When Fm-3m TaN(100) on Fd-3m Si(100) is calculated with r²SCAN+rVV10 with HSE06 band edges (remark: this method failed a lab check: a barrier's change between two metals on one substrate), the electron barrier is 0.69 eV and the hole barrier is 0.42 eV.
When a Ho contact to AlP(001) is calculated with r²SCAN with HSE06 band edges (remark: this method failed a lab check: a barrier's change between two contacts on one III–V crystal; this method failed a lab check: a barrier's change between two nitrides or other such compounds on Si or Ge; 4f levels left out), the electron barrier is 0.27 eV and the hole barrier is 1.99 eV.
When a tetragonal ZrSiSe(001)/cubic NiO(100) stack is calculated with r²SCAN+rVV10 with HSE06 band edges (remark: this method failed a lab check: a barrier's change between two metals on one substrate), the electron barrier is 3.34 eV and the hole barrier is 1.29 eV.
When ZrZn2 on 4H-SiC(000-1) is calculated with r²SCAN with HSE06 band edges (remark: this method failed its lab check), the electron barrier is 2.46 eV and the hole barrier is 0.68 eV.
When a cubic LaMg2(100)/hexagonal BaAgP(10-10) stack is calculated with r²SCAN+rVV10 with HSE06 band edges (remark: this method failed a lab check: a barrier's change between two metals on one substrate), the electron barrier is 0.45 eV and the hole barrier is 0.28 eV.
When a LaSe contact to Ge(001) is calculated with r²SCAN with HSE06 band edges (remark: this method failed its lab check), the electron barrier is 0.77 eV and the hole barrier is -0.12 eV.
We ran r²SCAN with hybrid band edges on a HfSiO4 gate dielectric on GaN (remark: a learned potential made the glass; this method failed a lab check: barrier for electrons) and found that its electron barrier is 2.919 eV.
When PdGa on AlP(110) is calculated with r²SCAN with HSE06 band edges (remark: this method failed its lab check), the electron barrier is 1.01 eV and the hole barrier is 1.25 eV.
We ran r²SCAN with HSE06 band edges on NiAs on N-terminated diamond(001) (remark: this method failed its lab check) and found that its electron barrier is 2.86 eV and its hole barrier is 2.44 eV.
When a ZrSi2 contact to AlGaN2(0001) is calculated with r²SCAN with HSE06 band edges (remark: this method failed its lab check), the electron barrier is 0.95 eV and the hole barrier is 3.24 eV.
We ran r²SCAN with hybrid band edges on an Y0.8Ba0.2O1.4 gate dielectric on 4H-SiC (remark: a learned potential made the glass; this method failed a lab check: barrier for electrons) and found that its electron barrier is -0.166 eV.
When Sn(100) on Sr-ended SrHfO3(010) (orthorhombic perovskite structure) is calculated with r²SCAN+rVV10 with HSE06 band edges, the electron barrier is 2.07 eV.
We ran r²SCAN+rVV10 with HSE06 band edges on a tetragonal Ti5Te4(110)/monoclinic SnNb2O6(100) stack (remark: this method failed a lab check: a barrier's change between two metals on one substrate) and found that its electron barrier is 0.54 eV and its hole barrier is 1.94 eV.
When an OsO2 contact to Si(111) is calculated with r²SCAN with HSE06 band edges (remark: this method failed its lab check), the electron barrier is 0.55 eV and the hole barrier is 0.57 eV.
We ran r²SCAN with HSE06 band edges on an IrSi contact to AlGaAs2(001) (remark: this method failed a lab check: a barrier's change between two contacts on one III–V crystal; this method failed a lab check: a barrier's change between two nitrides or other such compounds on Si or Ge) and found that its electron barrier is 0.94 eV and its hole barrier is 0.80 eV.
When a W5Si3 contact to Si(111), with interfacial Ag is calculated with r²SCAN with HSE06 band edges (remark: this method failed its lab check), the electron barrier is 0.53 eV and the hole barrier is 0.59 eV.